{"compound": "GeN4TiZn2", "space_group": "#7", "method": "TASK", "calculated energy difference ΔEg between the smallest direct and fundamental band gaps in TASK [eV]": 0.00}
{"compound": "ordered Sn0.5Ge0.5As", "space_group": "#160", "method": "TASK", "calculated energy difference ΔEg between the smallest direct and fundamental band gaps in TASK [eV]": 0.51}
{"compound": "Mg2HgSe3 (magnesium mercury selenide)", "space_group": "#156", "method": "TASK", "calculated energy difference ΔEg between the smallest direct and fundamental band gaps in TASK [eV]": 0.00}
{"compound": "ScAlO3", "space_group": "C2/m", "method": "TASK", "calculated energy difference ΔEg between the smallest direct and fundamental band gaps in TASK [eV]": 0.19}
{"compound": "Ag3HgVO4 (silver mercury vanadium oxide)", "space_group": "#1", "method": "TASK", "calculated energy difference ΔEg between the smallest direct and fundamental band gaps in TASK [eV]": 0.16}
{"compound": "Rb2Sn2O3", "space_group": "P42/nnm", "method": "TASK", "calculated energy difference ΔEg between the smallest direct and fundamental band gaps in TASK [eV]": 0.00}
{"compound": "WMoS4", "space_group": "P-6m2", "method": "TASK", "calculated energy difference ΔEg between the smallest direct and fundamental band gaps in TASK [eV]": 0.60}
{"compound": "In3Li2NaS3Se3", "space_group": "#157", "method": "TASK", "calculated energy difference ΔEg between the smallest direct and fundamental band gaps in TASK [eV]": 0.58}
{"compound": "BBaS3", "space_group": "#1", "method": "TASK", "calculated energy difference ΔEg between the smallest direct and fundamental band gaps in TASK [eV]": 0.02}
{"compound": "CaLiMgNaP2", "space_group": "#156", "method": "TASK", "calculated energy difference ΔEg between the smallest direct and fundamental band gaps in TASK [eV]": 1.12}
{"compound": "chalcopyrite MgP2Si", "space_group": "#122", "method": "TASK", "calculated energy difference ΔEg between the smallest direct and fundamental band gaps in TASK [eV]": 0.00}
{"compound": "Cd2HfO4 (cadmium hafnium oxide)", "space_group": "#62", "method": "TASK", "calculated energy difference ΔEg between the smallest direct and fundamental band gaps in TASK [eV]": 0.00}